DFT results

## Cu2ZnSiO4 (space group C2/m)
PBEsol results
shear modulus (Hill average): 61.79 GPa
Young's modulus (Hill average): 164.4 GPa
Poisson's ratio (Hill average): 0.331
longitudinal speed of sound in a polycrystal: 6.533 km/s
transverse speed of sound in a polycrystal: 3.287 km/s

## Cs4Cl3Br (space group I4/mmm)
PBEsol results
shear modulus (Hill average): 6.45 GPa
Young's modulus (Hill average): 16.85 GPa
elastic constant C11: 33.71 GPa
elastic constant C12: 4.68 GPa
elastic constant C13: 4.76 GPa

## HfTi3W4As8 (space group Cm)
PET-OMAD-S (machine-learned potential) results
shear modulus (Hill average): 83.52 GPa
Young's modulus (Hill average): 210.7 GPa
highest zone-centre vibration of the computed cell: 318.9 cm⁻¹
energy of mixing from TiWAs2 and HfWAs2 in the Pmc21 structure: 6.702 meV/atom
Poisson's ratio (Hill average): 0.261
longitudinal speed of sound in a polycrystal: 5.004 km/s

## RuBiO4 (space group Cmcm)
SevenNet-0 (machine-learned potential) results
shear modulus (Hill average): 30.72 GPa
Young's modulus (Hill average): 83.23 GPa
Poisson's ratio (Hill average): 0.354
longitudinal speed of sound in a polycrystal: 4.222 km/s
transverse speed of sound in a polycrystal: 2.004 km/s
elastic Debye temperature: 281.7 K

## Hf2RuRh (space group P4/mmm)
MACE-MPA-0 (machine-learned potential) results
shear modulus (Hill average): 54.75 GPa
Young's modulus (Hill average): 148.3 GPa
elastic constant C11: 250.4 GPa
elastic constant C12: 140.6 GPa
elastic constant C13: 133.4 GPa
elastic constant C33: 214.7 GPa

## GaIn3SbP2As (space group Cm)
MACE-MPA-0+D3(BJ) (machine-learned potential) results
shear modulus (Hill average): 23.91 GPa
Young's modulus (Hill average): 63.40 GPa
highest zone-centre vibration of the computed cell: 324.2 cm⁻¹
energy of mixing from GaIn3P3As and GaIn3Sb3As in the Pm structure: 21.55 meV/atom
Poisson's ratio (Hill average): 0.326
Vickers hardness (empirical estimate): 3.611 GPa

## RuNi4Ga5 (space group P4/mmm)
MACE-MPA-0 (machine-learned potential) results
shear modulus (Hill average): 49.69 GPa
Young's modulus (Hill average): 135.1 GPa
elastic constant C11: 193.3 GPa
elastic constant C12: 146.1 GPa
elastic constant C13: 138.4 GPa
elastic constant C33: 214.9 GPa

## Pb3SnSSe3 (space group Cm)
PET-OMat-S (machine-learned potential) results
shear modulus (Hill average): 18.45 GPa
Young's modulus (Hill average): 47.10 GPa
Poisson's ratio (Hill average): 0.277
longitudinal speed of sound in a polycrystal: 2.869 km/s
transverse speed of sound in a polycrystal: 1.595 km/s
elastic Debye temperature: 172.3 K

## GaSeS (space group P1)
r2SCAN results
shear modulus (Hill average): 16.80 GPa
Young's modulus (Hill average): 41.38 GPa
Poisson's ratio (Hill average): 0.231

## Ti5Ni7 (space group P-3m1)
PET-OMat-S (machine-learned potential) results
shear modulus (Hill average): 68.92 GPa
Young's modulus (Hill average): 181.5 GPa
elastic constant C11: 283.8 GPa
elastic constant C12: 108.2 GPa
elastic constant C13: 102.3 GPa
elastic constant C33: 291.4 GPa

## K2VBr6 (space group Fm-3m)
PET-OMat-S (machine-learned potential) results
shear modulus (Hill average): 3.93 GPa
Young's modulus (Hill average): 10.60 GPa
elastic constant C11: 14.04 GPa
elastic constant C12: 10.74 GPa
elastic constant C44: 6.92 GPa
Poisson's ratio (Hill average): 0.351

## Cd2HgZn2S5 (space group Cm)
Stillinger-Weber (force field) results
shear modulus (Hill average): 31.11 GPa
Young's modulus (Hill average): 81.48 GPa
highest zone-centre vibration of the computed cell: 444.8 cm⁻¹
energy of mixing from Hg3Zn2S5 and Cd3Zn2S5 in the Cm structure: -0.227 meV/atom
Poisson's ratio (Hill average): 0.309
longitudinal speed of sound in a polycrystal: 4.643 km/s

## TiCu3 (space group P63/mmc)
PET-OMAD-S (machine-learned potential) results
shear modulus (Hill average): 43.11 GPa
Young's modulus (Hill average): 117.6 GPa
elastic constant C11: 187.8 GPa
elastic constant C12: 143.8 GPa
elastic constant C13: 92.96 GPa
elastic constant C33: 265.4 GPa

## Ta2V2Cr3W5Mo4 (space group I-42m)
MACE-MPA-0 (machine-learned potential) results
shear modulus (Hill average): 97.49 GPa
Young's modulus (Hill average): 264.6 GPa
highest zone-centre vibration of the computed cell: 276.3 cm⁻¹
energy of mixing from TaVW4Mo2 and TaVCr4Mo2 in the P-4m2 structure: 40.41 meV/atom
Poisson's ratio (Hill average): 0.357
longitudinal speed of sound in a polycrystal: 5.761 km/s

## MgLaNiAl (space group Cmc21)
SevenNet-l3i5 (machine-learned potential) results
shear modulus (Hill average): 17.30 GPa
Young's modulus (Hill average): 47.22 GPa
Poisson's ratio (Hill average): 0.365
longitudinal speed of sound in a polycrystal: 4.033 km/s
transverse speed of sound in a polycrystal: 1.860 km/s
elastic Debye temperature: 227.3 K

## CsK2I2Br (space group Cmmm)
r2SCAN results
shear modulus (Hill average): 5.38 GPa
Young's modulus (Hill average): 13.95 GPa
energy of mixing from CsK2Br3 and CsK2I3 in the I4/mmm structure: 20.63 meV/atom
Poisson's ratio (Hill average): 0.296
longitudinal speed of sound in a polycrystal: 2.429 km/s
transverse speed of sound in a polycrystal: 1.307 km/s

## GdPd4In (space group F-43m)
SevenNet-0 (machine-learned potential) results
shear modulus (Hill average): 24.87 GPa
Young's modulus (Hill average): 70.05 GPa
elastic constant C11: 148.2 GPa
elastic constant C12: 117.3 GPa
elastic constant C44: 34.24 GPa
highest zone-centre vibration of the computed cell: 245.1 cm⁻¹

## Rb4KH5 (space group R-3m)
SevenNet-0 (machine-learned potential) results
shear modulus (Hill average): 6.83 GPa
Young's modulus (Hill average): 17.75 GPa
elastic constant C11: 23.71 GPa
elastic constant C12: 10.42 GPa
elastic constant C13: 10.48 GPa
elastic constant C33: 22.38 GPa

## LaPd2Zn2 (space group Fmmm)
MACE-MPA-0 (machine-learned potential) results
shear modulus (Hill average): 18.52 GPa
Young's modulus (Hill average): 51.43 GPa
elastic constant C11: 96.57 GPa
elastic constant C12: 53.11 GPa
elastic constant C13: 74.36 GPa
elastic constant C33: 111.7 GPa

## Co5Pd (space group P4/mmm)
SevenNet-l3i5 (machine-learned potential) results
shear modulus (Hill average): 67.32 GPa
Young's modulus (Hill average): 176.9 GPa
elastic constant C11: 276.5 GPa
elastic constant C12: 33.27 GPa
elastic constant C13: 154.2 GPa
elastic constant C33: 223.8 GPa

## MnCo5 (space group P4/mmm)
SevenNet-0 (machine-learned potential) results
shear modulus (Hill average): 76.42 GPa
Young's modulus (Hill average): 191.2 GPa
elastic constant C11: 251.5 GPa
elastic constant C12: 45.02 GPa
elastic constant C13: 94.63 GPa
elastic constant C33: 181.3 GPa

## AgAl2Cu2 (space group P4/m)
PET-MAD-S 1.6 (machine-learned potential) results
shear modulus (Hill average): 42.32 GPa
Young's modulus (Hill average): 112.7 GPa
elastic constant C11: 166.7 GPa
elastic constant C12: 61.73 GPa
elastic constant C13: 101.7 GPa
elastic constant C33: 138.4 GPa

## Sc2RuZn2 (space group I4/mmm)
PET-MAD-S 1.6 (machine-learned potential) results
remark: doubtful: it relaxed to a cell whose proportions differ from the given one's by over 8%
shear modulus (Hill average): 46.13 GPa
Young's modulus (Hill average): 119.3 GPa
elastic constant C11: 167.0 GPa
elastic constant C12: 66.23 GPa
elastic constant C13: 72.58 GPa
elastic constant C33: 119.2 GPa

## Zr2Ti4TaMoGe4 (space group I4mm)
PET-MAD-S 1.6 (machine-learned potential) results
shear modulus (Hill average): 50.14 GPa
Young's modulus (Hill average): 133.7 GPa
highest zone-centre vibration of the computed cell: 359.4 cm⁻¹
energy of mixing from ZrTi2TaGe2 and ZrTi2MoGe2 in the P4mm structure: -1.057 meV/atom
Poisson's ratio (Hill average): 0.333
longitudinal speed of sound in a polycrystal: 5.098 km/s